Computed values

| Formula | Symmetry | System | Theory | Remark | Result |
|---|---|---|---|---|---|
| reaction of [TiO(H2O)5]²⁺ with C2H5NO2 in water to give [Ti(C2H4NO2)(OH)(H2O)3]²⁺ and 2 H2O | - | ligand, in any protonation state: acetohydroxamate | r2SCAN-D4/SMD//B3LYP-D4 with no outer waters | not checked against measurements, and ωB97M-V/SMD's mean absolute error on binding constants is 9.3 log units | log K at 25 °C 7.1 |
| amorphous In-Zn oxide (In:Zn = 1:3) | - | O atom (bonded to 2 In and 1 Zn; 2.91 Å from the defect) at an O vacancy with one H 3.2 Å away (charge -1; as H on metal; the missing O was bonded to 4 Zn; the metals nearest to the vacant site are Zn at 1.5 Å, Zn at 1.6 Å, Zn at 2.0 Å, Zn at 2.7 Å and Zn at 3.2 Å) | DFT-r2SCAN | such values missed their lab check; a learned potential made the glass; it may ionize in a larger cell; metals trap two of the electrons, and in HSE06 such forms are almost never as stable as charge +1 | electric quadrupole coupling constant C_Q of the O-17 nucleus 5.51 MHz; quadrupole asymmetry parameter η 0.05 |
| non-crystalline In-Zn oxide of metal composition In:Zn = 1:2 | - | In atom (bonded to 5 O; to 6 O without the defect; 3.77 Å from the defect) at interstitial H (charge -1; as a hydroxyl; nearest metals Zn at 2.2 Å, Zn at 2.4 Å, Zn at 2.5 Å, In at 2.7 Å and In at 2.7 Å) | HSE06 on r2SCAN geometries | such values missed their lab check, which had only other elements; a learned potential made the glass; metals trap two of the electrons, and in HSE06 such forms are almost never as stable as charge +1; includes a lasting rearrangement of the glass | QCC C_Q for In-115 210 MHz |
| fluorinated (110) face of rutile-phase SnO2 carrying 9.3 fluorine atoms per square nanometer | - | reaction Sn* + 4 F* + 4 HBr(g) → Sn vacancy + SnBr4(g) + 4 HF(g) at a top Sn atom (originally bonded to 5 O and 1 F), cell area 1.29 nm² | RPBE//r2SCAN+rVV10 | r2SCAN+rVV10 missed its lab check on which materials etch; sensitive to the slab's thickness | overall reaction energy per removed atom 0.61 eV |
| monoclinic gallium oxide | - | (S_O + S_O) complex, charge +2, on the O site with 3 Ga at 1.84 to 1.94 Å, atom: Ga with 3 O at 1.80 to 1.83 Å and 1 S at 2.27 Å, 2.3 Å from the defect | r2SCAN ΔSCF | such values missed their lab check, which had only other elements | Ga 2p BE shift referenced to the same crystallographic site in the pristine host 0.97 eV; Ga 2p binding energy minus its site-averaged value in the defect-free lattice 1.01 eV; initial-state term of ΔEB(Ga 2p) (defective minus perfect crystal, same site) 1.23 eV; final-state term of the Ga 2p CLS (referenced to the equivalent site in the defect-free bulk) -0.26 eV |
| a shorted capacitor of tetragonal (P4mm) PbZr0.5Ti0.5O3 (001) between V(001) electrodes | - | 17 cation planes thick, ending in (Zr,Ti)O2, ordered alloy, bcc V strained to fit the film, abrupt single-domain model, at the interface that the polarization points toward | r2SCAN+rVV10 | not checked against measurements; the electrode is strained by up to 5.3% | interface distance d from the film's terminal cations to the electrode's first atomic layer 1.90 Å; buckling Δz of the first electrode plane 0.01 Å; electrode Bader charge (half nearest the interface) 2.19 e/nm²; Bader atomic charge averaged over the film's outermost O atoms -1.32 e; maximum height of the film's O atoms above its outermost cation plane -0.15 Å |
| Ni atom dissolved interstitially in amorphous Si2N2O | - | charge +1, Fermi level at the gap centre, ⟨lowest-energy site⟩ averaged over the simulation cells | r2SCAN+rVV10 on r2SCAN geometries | not checked against measurements; a learned potential made the glass; the guest binds to a flaw of the glass in some cells | formation energy in the Ni-rich limit (bulk Ni reference) 2.01 eV; E_sol vs. isolated Ni atom -2.83 eV |
| monoclinic hafnium oxide | P2_1/c, No. 14 | (Cu_i + Zr_Hf) complex, charge 0, spin 1/2, about C1 symmetry, nucleus: Zr with 7 O at 2.10 to 2.32 Å and 1 Cu at 2.55 Å, part of the defect and with the most spin | PBEsol on HSE06 geometries | this charge is never the stable one | Voronoi spin population of the atom 0.204 electrons |
| amorphous oxide with a metal composition of In:Ga:Zn = 2:1:1 | - | Zn atom (bonded to 4 O at 1.94 to 2.11 Å), no defects, quench #8 | r2SCAN with semicore states | such values missed their lab check; a learned potential made the glass | ⁶⁷Zn NMR quadrupolar coupling parameter C_Q 22.1 MHz |
| α-cristobalite SiO2(101) surface with a coverage of 4.9 Cl/nm² | - | etch step (*O)3SiCl + HF(g) + NH3(g) → (*O)2SiClF + *OH + NH3(g) (HF breaking the Si-O back bond, with NH3 as the proton's relay), in-plane cell area of 1.63 nm² | HSE06-D3(BJ)//r2SCAN+rVV10 | - | theoretical band gap of the thin slab before the reaction step, including surface states 7.76 eV; E_HOMO − E_vac of the slab before reaction -9.28 eV; E_LUMO (slab, before reaction, vs. vacuum) -1.51 eV; theoretical electronic band gap of the thin slab model at the end of the step, including surface states, with any evolved gas removed 7.59 eV; highest occupied energy level of the slab relative to vacuum after the reaction step and removal of any gaseous product -9.10 eV; position of the slab's lowest empty electronic level after the step and loss of any gaseous product (vacuum level set to zero) -1.51 eV |
| bare Rh(111) slab | - | C atom (bonded to 3 H and O; one of 4 alike) of intact adsorbed Ti(OMe)4, at a coverage of 1.01/nm² | RPBE ΔSCF on r2SCAN+rVV10 geometries | its lab check passed, but had no case like this | EB(C 1s) (EF = 0, calibrated to one experimental line) 285.44 eV |
| clean AlN(10-10) surface | - | surface Al atom (bonded to 3 N, and to B of the adsorbate; level with the adsorbate-free surface's top heavy atom) beside reacted B2H6 (rearranged), at a coverage of 1.08/nm² | r2SCAN+rVV10 | other products may be lower | smallest bonded Al–N distance 1.86 Å; largest bonded Al–N distance 1.87 Å; surface–adsorbate Al–B bond length 2.35 Å |